{"formula": "hydroxylated rutile SnO₂(110), 4.7 OH_t and 4.7 OH_b per nm²", "case": "Ga atom (in C2H6Ga; bonded to 2 C, and to 2 O of the surface) of the adsorbed product of the step O-H* + GaMe3 → O-GaMe2* + CH4, coverage 0.78 per nm²", "xc": "r2SCAN ΔSCF on r2SCAN+rVV10 geometries", "remark": "not checked against measurements; the product may have lower forms", "ΔBE(Ga 2p3/2) relative to Ga bonded to 3 C in GaMe3(g) [eV]": -0.89, "initial state contribution to the Ga 2p3/2 XPS shift relative to Ga bonded to 3 C in GaMe3 vapour [eV]": 0.12, "gallium 2p3/2 core-level shift, final-state component, relative to Ga bonded to 3 C in gaseous trimethylgallium (TMGa) [eV]": -1.01}
{"formula": "SiO₂/Si₃N₄ stack", "case": "added Sb atom (bonded to 3 N at 2.06 to 2.18 Å; 6.6 Å into the amorphous Si3N4 from the interface) at a Si dangling bond (backed by three N) with Sb in place of the Si (charge 0; 6.6 Å into the amorphous Si3N4 from the interface) in a stack", "xc": "HSE06 ΔSCF", "remark": "atoms' shifts narrowly missed their lab check; one small model of the interface", "offset of the Sb 3d binding energy, referenced to the amorphous Si₃N₄ VBM, from the vacuum-referenced value for SbH₃ vapor [eV]": -7.36}
{"formula": "solid Ta(C15H28N3)2(C3H9NSi)(NMe2) (C15H28N3 has SMILES CN(C)C(=NC1CCCCC1)[N-]C1CCCCC1, C3H9NSi has SMILES C[Si](C)(C)[N-2])", "case": "molecular crystal, space group P21/c, 4 formula units per primitive cell", "xc": "r2SCAN-D4//rev-vdW-DF2", "remark": "the same calculation in rev-vdW-DF2 missed its lab check on differences between like compounds", "static sublimation energy without vibrational contributions [kJ/mol]": 163.0, "heat of sublimation at 298 K (approximated as static energy − 2RT) [kJ/mol]": 158.0, "D4 dispersion correction to the static sublimation energy [kJ/mol]": 123.2}
{"formula": "bixbyite diindium trioxide", "sg": "No. 206", "case": "Co incorporated on the In sublattice (Co_In), on the In site with 6 O neighbours at a mean 2.18 Å, net spin 1 μB at charge +1 and 2 μB at charge 0, in a metastable form at charge 0", "xc": "r2SCAN", "remark": "a lower electronic state was found; such energies were too low in their lab check", "vertical defect-to-conduction-band transition energy, initial charge 0 [eV]": 1.36}